Calculations on the (110) CaAg₂TeSe₄ surface (Imma, no. 74) (5.7 Å film) with HSE06 yield a calculated smallest direct gap of 1.742 eV. Calculations on MgTi₂O₄ (Cmcm, no. 63) with PBEsol+DMFT yield a largest lasting moment of a d shell in the paramagnet of 0.197 μB, a largest instantaneous moment of a d shell of 1.341 μB and a mass enhancement of the quasiparticles of 1.428. With LDA, we obtain for Bi replacing vanadium (site 1 of 9) in V₉Te₈ (P1, no. 1) (1 in 18) (remark: doubtful: it includes the strain energy of another functional's geometry) a substitution energy of 9.32 eV. Calculations on the (010) surface of YNiGa (Pnma) (6.4 Å film) with HSE06 yield a calculated band gap of 0.00 eV. Calculations on Bi replacing S in ordered GaSe₀.₇₅S₀.₂₅ (C2/m, no. 12) (1 in 4) with HSE06+D3(BJ) (remark: doubtful) yield a calculated widest gap near the Fermi level of 0.962 eV. Calculations on the (101) V₆Ga₂C surface (I4/mmm, no. 139) (8.8 Å film) with r2SCAN yield a mean distance to the nearest neighbour of 2.149 Å, a distance between the film's outermost nuclei of 7.499 Å and a shortest distance between two atoms of 1.900 Å. Calculations on the (100) HfGeSe surface (P4/nmm, no. 129) (14.7 Å film) with WC (remark: doubtful: it includes the strain energy of another functional's geometry) yield a surface energy of 1.37 J/m2. Calculations on a neutral Ge vacancy in a sheet of Ge6SnSe8 (30-atom cell) with PBEsol yield an ionization energy of 5.33 eV. Calculations on Mg replacing Hg in cinnabar-type mercury(II) telluride (16.7% Mg) with LDA yield a calculated widest gap near the Fermi level of 0.771 eV and a calculated gap between filled and empty levels of 0.771 eV. As measured, undoped HgTe (zincblende, F-43m) has a band gap of 0.0 eV (298 K, zero-gap, direct). Calculations on RuIrNi₂Al₄ (R-3m, no. 166) with PBEsol yield a volume of 12.6 Å³/atom. Calculations on a neutral Ba vacancy in Ba2PtInO6 (Fm-3m) (30-atom cell) with r2SCAN yield a mean outward shift of the defect site's first shell of neighbours of 0.075 Å and a largest shift of a host atom of 0.113 Å. Calculations on the (100) Y₃Pt surface (Pnma, no. 62) (3.5 Å film) with SOGGA (remark: doubtful: it includes the strain energy of another functional's geometry) yield a surface energy of 1.36 J/m2. With r2SCAN, we obtain for SrRu2Ge2 (Fddd) a lattice constant a of 6.159 Å, a lattice constant b of 10.40 Å, a lattice constant c of 12.81 Å, a density of 7.045 g/cm³, a mean distance to the nearest neighbour of 2.568 Å and a shortest distance between two atoms of 2.378 Å. With HSE06, we obtain for the (100) AlB₂PAs₂ surface (Imm2, no. 44) (3.5 Å film) an ionization energy of 6.04 eV. Calculations on neutral antisite vanadium on the Ag sublattice in RbAg₂FeV₂O₈ (P-3, no. 147) (42-atom cell) with DD-RSH-CAM (remark: not the ground state; doubtful) yield a calculated widest gap near the Fermi level of 2.181 eV. With r²SCAN+D3(BJ), we obtain for a neutral O vacancy defect in SrCu₇O₁₂ (Im-3, no. 204) (40-atom cell) a density of states within about 0.4 eV of the Fermi level of 0.422 states/eV per atom. Calculations on Y₃Pd₂Al₇ (R-3m, no. 166) with PET-MAD-S 1.6 (machine-learned potential) yield a bulk modulus of 86 GPa. Calculations on MgRu₂Al₃ (P4/mmm, no. 123) with optB88-vdW (remark: doubtful) yield a density of states within about 0.4 eV of the Fermi level of 0.274 states/eV per atom. Calculations on Sn5SiN8 (R-3m) with LDA (remark: doubtful: it includes the strain energy of another functional's geometry) yield an energy of mixing from Si3N4 and Sn3N4 in the Fd-3m structure of 73.53 meV/atom. With LDA, we obtain for a neutral interstitial N atom in Sr₃Cr₂O₈ (R-3m, no. 166) (26-atom cell) a density of states within about 0.4 eV of the Fermi level of 0.679 states/eV per atom and a net spin moment of the cell of 0.000 μB. With PET-OMat-S (machine-learned potential), we obtain for Al replacing Sn in PbSnTe₂ (Amm2, no. 38) (1 in 6) (remark: doubtful: it includes the strain energy of another functional's geometry) a substitution energy of 0.31 eV. With PBEsol, we obtain for Mn substituting for Sb (6-fold site) in YSb4Te7 (P-3m1) (1 in 12) (remark: doubtful: it includes the strain energy of another functional's geometry) a substitution energy of -0.31 eV. With PBEsol, we obtain for In₃TeSeS₂ (P-1, no. 2) a density of states within about 0.4 eV of the Fermi level of 0.207 states/eV per atom and an energy of mixing from In3Se2S2 and In3Te2S2 in the C2/m structure of 2.557 meV/atom. Calculations on neutral antisite Au on the Pd sublattice in Ca₄Pd₂Au (R-3m, no. 166) (28-atom cell) with r2SCAN yield a density of states within about 0.4 eV of the Fermi level of 0.512 states/eV per atom.